Formula, System, Theory, Remark, Result
the reaction BF3* → BF2* + F* on Mo(110), -, optB88-vdW//rev-vdW-DF2, the same calculation in rev-vdW-DF2 missed its lab check, activation barrier relative to the adsorbed reactant 0.35 eV; transition-state energy referenced to the vapor-phase reactant -0.31 eV
reaction Ru(C2H5)Cp(CO)2* → Ru(cyclo[CCHCHCHCH])(C2H5)(CO)2* + H* on Ru(0001) precovered with 7.5 H per nm², surface cell area 1.59 nm², optB88-vdW//rev-vdW-DF2, the same calculation in rev-vdW-DF2 missed its lab check on clean surfaces' barriers, "activation barrier relative to the adsorbed reactant 0.31 eV; transition-state energy referenced to the vapor-phase reactant -2.14 eV; transition-state destabilization relative to the clean surface, both energies referenced to the gas (positive = less stable) 0.21 eV"